Simulation summary

crystal; symmetry; theory; remark; highest zone-center phonon [cm-1]
CaSrRbO6I; R3; PBEsol; without LO-TO splitting; 703